compound	system	theory	remark	result
4H-silicon carbide	Cl substituting for C (ClC), lowest formation energy configuration for each q	r2SCAN	not checked against measurements	relaxation volume of the defect with charge +2, electron chemical potential at the VBM 11.5 Å3; relaxation volume for q = +2, E$_{F}$ at the CBM 12.2 Å3; sensitivity of the defect formation energy to biaxial tensile strain in the (001) plane, charge state +2, electron chemical potential at the VBM -380 meV/%; rate of change of the formation energy with uniaxial-stress tensile strain along [100], q = +2, Fermi energy at the valence band edge, lowest value over orientations -159 meV/%; max ∂E$_{form}$/∂ε for [100] uniaxial stress, tension positive, maximum taken over orientations, charge state q = +2, ε$_{F}$ = VBM -139 meV/%
β-gallia	interstitial C ($\mathrm{C_{i}}$), most stable configuration on the diffusion path	PBEsol	a rival form or path lies close; not checked against measurements	relaxation volume of the defect with charge +4, electron chemical potential at the VBM 13.8 Å3; relaxation volume for q = +4, E$_{F}$ at the CBM 43.0 Å3